Within r²SCAN, Li2EuGeS4 (I-42m) is found to have a formation energy of -1.44 eV/atom.
A 2D sheet of NiCO5 (P1) (1-layer) was studied in HSE06 (remark: doubtful: the run may have ended in a false, metastable or unconverged electronic or spin state), where its magnetic moment equals 0.29 μB/atom.
Within r²SCAN, the (11-20) surface plane of Hf2TaC2N (P3m1) (t_film = 8.0 Å) is found to have a density of states within about 0.2 eV of the Fermi level of 0.365 states/eV per atom.
Within GGA-PBEsol, the (111) surface plane of Sc6In2N (Fm-3m) (t_film = 15.4 Å) is found to have a surface energy of 1.36 J/m2.
Within LDA, the (010) surface plane of InGa4As4Sb (Cm) (t_film = 4.1 Å) (remark: doubtful: it includes the strain energy of another functional's geometry) is found to have a surface energy of 0.61 J/m2.
The (100) surface of CdSnO2 (P21/m) (11.9 Å film) was studied in PET-OMAD-S (machine-learned potential), where its surface energy equals 0.60 J/m2.
Within r2SCANh, Zn substituting for Ca in CaCrF6 (R-3) (1 in 4) is found to have a calculated gap between filled and empty levels of 2.184 eV, a net spin moment of the cell of 8 μB and a largest spin moment on one atom of 1.740 μB.
The Sn_Zr defect (site 2 of 4) in Zr4NbC2N3 (R3m) (x_Sn = 25%) was studied in HISS, where its density of states within about 0.4 eV of the Fermi level equals 0.138 states/eV per atom.
Within r2SCAN+D3(BJ)-ATM, the neutral v_O defect (site 2 of 4) in ZnV2O4 (R3m) (28-atom supercell, elemental reference states) (remark: doubtful: it includes the strain energy of another functional's geometry) is found to have a formation energy of 6.16 eV.
Within MS1, the (010) surface plane of CsInBr3 (P-1) (t_film = 22.5 Å) (remark: doubtful: it includes the strain energy of another functional's geometry) is found to have a surface energy of 0.10 J/m2.
A neutral Rh-on-Mo antisite in MoRh2 (Cmcm) (36-atom cell) was studied in r²SCAN, where its mean outward shift of the defect site's first shell of neighbours equals -0.003 Å and its largest shift of a host atom equals 0.052 Å.
The (010) surface plane of HfTiV2O8 (Cmmm) (t_film = 9.9 Å) was studied in HSE06, where its ionization potential equals 6.33 eV.
Within r²SCAN, BaSrSnBiO6 (F-43m) is found to have a volume of 15.2 Å³/atom.
Ni3Fe4Cu (Cmmm) was studied in r²SCAN, where its volume equals 11.3 Å³/atom.
The neutral V_Ba defect in BaZn2Si2 (I4/mmm) (25-atom supercell) was studied in HSE06, where its density of states within about 0.4 eV of the Fermi level equals 0.209 states/eV per atom.
Within SG4, Mg5Ag6Pb (C2/m) is found to have a density of states within about 0.4 eV of the Fermi level of 0.278 states/eV per atom.